First-principles data

wurtzite GaN [P63mc], F on N's site next to Fe on Ga's site, charge +1, spin 2, about Cs symmetry, nucleus: N with 3 Ga at 1.91 to 1.94 Å and 1 Fe at 1.95 Å, 1.95 Å from the atom with the most spin by DD-PBE0 on HSE06 geometries → ¹⁴N Fermi contact hyperfine constant 2.16 MHz, ¹⁴N anisotropic hyperfine constant b (A∥ = a + 2b) 0.55 MHz, ¹⁴N nuclear quadrupole coupling constant -1.18 MHz, Voronoi atomic spin population ρ 0.099 electrons